Computed values

| Formula | Symmetry | Case | Functional | Result |
|---|---|---|---|---|
| CaNi₂P₂ | Fmmm | in the unit cell of SmNi₂P₂ | DFT-PBEsol | mean distance to the nearest neighbour 2.407 Å; mean distance from the Ca site to its 16 nearest neighbours 3.009 Å |
| BaAg₂SiSe₄ | I-42m | +1.5% (001) biaxial strain, out-of-plane dimension fixed | DFT-HSE06 | mean distance to the nearest neighbour 2.550 Å; shortest distance from Ba to its first shell of neighbours 3.465 Å; longest distance from Ba to its first shell of neighbours 3.467 Å |
| h-BN | P63/mmc | +3% shear strain between [0001] and [1-100] | r2SCAN+rVV10 | mean distance to the nearest neighbour 1.444 Å; shortest distance from N to its first shell of neighbours 1.444 Å; longest distance from N to its first shell of neighbours 1.444 Å |
| Ta₂WTi₂C₅ | P3m1 | in the unit cell of Ta₂WMo₂C₅ | DFT-r2SCAN | mean distance to the nearest neighbour 2.199 Å; mean distance from the Ti site to its 6 nearest neighbours 2.213 Å |
| B₄N₂PAs | P3m1 | sheared by +2.25% between the [11-20] and [0001] axes | DFT-r2SCAN | mean distance to the nearest neighbour 1.706 Å; shortest distance from As to its first shell of neighbours 1.910 Å; longest distance from As to its first shell of neighbours 2.062 Å |
| Pt₃Al | Pm-3m | +1.6% (110) biaxial strain, out-of-plane dimension fixed | DFT-r2SCAN | mean distance to the nearest neighbour 2.750 Å; shortest distance from Al to its first shell of neighbours 2.750 Å; longest distance from Al to its first shell of neighbours 2.794 Å |
| SrPtGe₃ | I4mm | +3.6% strain along [001], no Poisson relaxation | DFT-r2SCAN | mean distance to the nearest neighbour 2.692 Å; shortest distance from Pt to its first shell of neighbours 2.526 Å; longest distance from Pt to its first shell of neighbours 2.533 Å |
| Ca2In2S5 | P-3m1 | +1.6% biaxial strain in the (0001) plane, other dimensions held | HSE06+D3 | mean distance to the nearest neighbour 2.558 Å; shortest distance from In to its first shell of neighbours 2.366 Å; longest distance from In to its first shell of neighbours 2.559 Å |
| YCrO₃ | R-3c | in the unit cell of LaCrO₃ | DFT-PBEsol | mean distance to the nearest neighbour 2.046 Å; mean distance from the Y site to its 3 nearest neighbours 2.224 Å |
| CdGeBi₂ | I-42d | in the unit cell of CdPbBi₂ | DFT-r2SCAN | mean distance to the nearest neighbour 2.921 Å; mean distance from the Ge site to its 4 nearest neighbours 2.882 Å |
| WH | P6₃/mmc | -4.5% (0001) biaxial strain, out-of-plane dimension fixed | DFT-r2SCAN | mean distance to the nearest neighbour 2.001 Å; shortest distance from W to its first shell of neighbours 2.001 Å; longest distance from W to its first shell of neighbours 2.001 Å |
| BaFe₂C₂ | I4/mmm | +3% (001) biaxial strain, out-of-plane dimension fixed | DFT-r2SCAN | mean distance to the nearest neighbour 2.208 Å; shortest distance from Fe to its first shell of neighbours 1.930 Å; longest distance from Fe to its first shell of neighbours 1.930 Å |
| Ti₄ZrS₅Se₅ | P3m1 | in the unit cell of Hf₄ZrS₅Se₅ | r2SCAN+D3(BJ) | mean distance to the nearest neighbour 2.542 Å; mean distance from the Ti site to its 6 nearest neighbours 2.540 Å |
| rhombohedral perovskite BiAlO₃ | - | sheared by +4.5% between the [1-100] and [11-20] axes | DFT-r2SCAN | mean distance to the nearest neighbour 1.950 Å; shortest distance from O to its first shell of neighbours 1.858 Å; longest distance from O to its first shell of neighbours 2.022 Å |
| KAlSeTe | I2₁2₁2₁ | in the unit cell of AgAlSeTe | DFT-r2SCAN | mean distance to the nearest neighbour 2.483 Å; mean distance from the K site to its 4 nearest neighbours 3.004 Å |
| La₆AsP₃Se₂ | C2 | +2.4% (100) biaxial strain, out-of-plane dimension fixed | DFT-r2SCAN | mean distance to the nearest neighbour 3.045 Å; shortest distance from La to its first shell of neighbours 3.021 Å; longest distance from La to its first shell of neighbours 3.191 Å |